silylation channel of the gas-phase VCl4 + Si2H6 reaction leading to V(SiH3)Cl3 + SiH3Cl by ωB97M-V on a saddle from the learned potential OrbMol-v2 (remark: not checked against measurements; DFT didn't confirm this saddle) -> transition-state electronic energy relative to the separated reactants (doublet path) 129.1 kJ/mol
intermediate along the aqueous pathway breaking the Si–N bond of the Si3N4 model cluster Si(NH2)2(OH)-NHSiH3 with anionic OH⁻, 2 further explicit waters, etchant at 1 mol/L, associative path; at this point: adduct by ωB97M-V/SMD//B3LYP-D4 -> Si-N Wiberg bond order (bond to the leaving group) 0.69, intrinsic atomic orbital charge on the central Si 1.74 e, intrinsic atomic orbital charge on the leaving N -1.19 e
wurtzite GaN in P63mc, Be on Ga's site next to Mg on Ga's site, net spin 1 μB at charge +1 and 0 μB at charge 0 by DD-r2SCAN (remark: one charge is never the lowest (negative U); the spin is unsure) -> mass-weighted displacement ΔQ between the charge states (+1/0) 2.04 amu^½ Å, largest displacement of an atom between the charge states (+1/0) 0.19 Å
wurtzite-type Zn0.67Mg0.33O(0001) capacitor with N-terminated ZrN(111) electrodes at zero bias, 8 cation planes in the film, cation-ordered with zigzag chains of the minority species, lattice mismatch taken up by straining the rock-salt ZrN, sharp-interface monodomain model by PBEsol on r2SCAN+rVV10 geometries (remark: not checked against measurements; an electrode reconstructed; a band edge is near the Fermi level in r2SCAN+rVV10, so carriers may spill into the film) -> out-of-plane electric field in the film (negative if it opposes the polarization) -3.1 MV/cm
the reaction ScCp2Cl* + H* → ScCpCl* + CpH* on Al/Sc-terminated Al3Sc(111) precovered with 10.3 H per nm², 2.03 nm² cell by harmonic transition-state theory on RPBE//rev-vdW-DF2 (remark: only an estimate, as no saddle converged; may be too fast, as any rise to the separated fragments isn't counted) -> log10 of the forward rate constant in s⁻¹ (200 °C, per site at unit coverages) -7.2, log10 of the forward rate constant in s⁻¹ (300 °C, per site at unit coverages) -3.7, log10 of the forward rate constant in s⁻¹ (400 °C, per site at unit coverages) -1.3
clean Ta(110), reaction OMe* + H* → MeOH (ligand's removal by adsorbed hydrogen; following MeOH → OMe* + H*), 1.23 nm² simulation cell by transition-state theory on RPBE//r2SCAN+rVV10 (remark: not checked against measurements; the products lie above the transition state) -> log10 of the rate constant of crossing the barrier in s⁻¹ (100 °C) -18.4, log10 of the rate constant of crossing the barrier in s⁻¹ (200 °C) -11.6, log10 of the rate constant of crossing the barrier in s⁻¹ (300 °C) -7.2, log10 of the rate constant of crossing the barrier in s⁻¹ (400 °C) -4.1
clean Rh(111), ordered monolayer of the amine C6H7N (R-NH2 → RNH2*, R = phenyl), 1-molecule cell, 3.22 molecules/nm² by r2SCAN+rVV10 on rev-vdW-DF2 geometries (remark: this kind of calculation missed its lab check; such changes were mostly too negative) -> change in work function on coating -2.15 eV
5 Ti(C6H6)2 (g) + 6 SiH3Cl (g) → Ti5Si3 (s) + 10 C6H6 (g) + 3 SiH2Cl2 (g) + 6 H2 (g) by ωB97M-V with measured sublimation enthalpies and rev-vdW-DF2's formation energy of the solid (remark: this method missed its lab check) -> reaction enthalpy at 298 K -11.03 eV
a single V adatom on monolayer WS2 by r2SCAN+rVV10 (remark: this method missed its lab check on metal adatoms) -> adsorption energy from the free atom (negative if bound) -1.929 eV
gas-phase ligand exchange Ni(tmeda)Cl2 + Al(CH3)3 → Ni(tmeda)(CH3)Cl + Al(CH3)2Cl, tmeda: tetramethylethylenediamine by collision-limit rate theory on ωB97M-V//ωB97X-D3(BJ) (remark: not checked against measurements; no saddle was found, and the real rate may be far lower; a ground state's spin is unsure) -> log10 of an upper bound on the reaction probability per collision (100 °C, high-pressure limit) -3.1, log10 of an upper bound on the reaction probability per collision (200 °C, high-pressure limit) -2.3, log10 of an upper bound on the reaction probability per collision (300 °C, high-pressure limit) -1.8, log10 of an upper bound on the reaction probability per collision (400 °C, high-pressure limit) -1.4
hexagonal tungsten carbide in No. 187, palladium diffusing by the vacancy mechanism, substitutional on the W site, paired with V_W by RPBE on r2SCAN geometries (remark: not checked against measurements) -> solute-vacancy binding energy (positive if they attract) 0.87 eV
tetragonal tantalum trialuminide in No. 139, D0₂₂ lattice under equibiaxial tension in (110), out-of-plane stress relaxed by DFT-r2SCAN -> distance between the Ta-Al neighbours that the load stretches most (at 10% biaxial strain) 2.981 Å, distance between the Ta-Al neighbours that the load stretches most (at 12% biaxial strain) 3.036 Å